TiNbCN (P4/mmm), neutral Ti-on-Nb antisite, 32-atom cell by PBE => density of states within about 0.4 eV of the Fermi energy 0.385 states/eV per atom
Ir4Pd4Ge3Si5 (Pm) by r2SCAN => density of states within about 0.4 eV of the Fermi energy 0.234 states/eV per atom